When the etch step (*N)SnF3 + HCl(g) → *NH + SnClF3(g) (HCl breaking the last Sn-N back bond; once the site has reacted with 2 HF; Sn in place of the reacting Si atom; the site also has a dative bond to *NH; the site also has a dative bond to *NH2) on NH$_2$/NH-terminated β-Si$_3$N$_4$(0001) (6.0 NH$_2$/nm², 6.0 NH/nm²) (1.50 nm² cell) is calculated with r²SCAN+rVV10 (remark: a proton is already shared or passed in the adsorbed state), the zero-point correction to the adsorption energy before reaction is 0.16 eV.
We ran r²SCAN+rVV10 on the reaction O-H* + SiH2(NEt2)2 → O-SiH2(NEt2)* + HNEt2 (first ligand exchange) on hydroxylated monoclinic ZrO2(-111), with 2.3 terminal OH, 2.3 bridging OH and 2.3 H2O per nm² (1.33 nm² cell) and found that its zero-point correction to the adsorption energy before reaction is 0.01 eV and its zero-point correction to the reaction energy (from the separated reactants to the separated products) is 0.02 eV.
We ran r²SCAN+rVV10 on the reaction In(CH3)3(g) → In(CH3)2* + CH3* (dissociative adsorption; In(CH3)2 goes to the N atom and CH3 to the In atom) at two top atoms that face each other across a trough (bare In and bare N) on clean InN(10-10) (1.61 nm² cell) and found that its zero-point correction to the adsorption energy before reaction is 0.00 eV and its zero-point correction to the reaction energy (from the separated reactants to the product) is 0.02 eV.
We ran r²SCAN+rVV10 on the reaction Si-H* + VO(OiPr)3 → Si-VO(OiPr)2* + iPrOH (ligand exchange on a hydrogen-ended surface) on Si(100)-(2×1), with one H on each dimer atom (1.18 nm² cell) and found that its zero-point correction to the adsorption energy before reaction is 0.00 eV and its zero-point correction to the reaction energy (from the separated reactants to the separated products) is 0.09 eV.